| formula | space group | case | functional | result |
|---|---|---|---|---|
| Sb₄STe₅ | P1, #1 | neutral Sb-on-Te antisite (Sb_Te) (site 2 of 5), 30-atom cell, μ_i = μ_i(pure element) | PET-MAD-S 1.6+D3(BJ) (machine-learned potential) | formation energy E_f 0.66 eV |
| Nb₃Se₂S₄ | P1, #1 | 2D sheet, 2-layer slab | PBE | work function Φ 5.90 eV |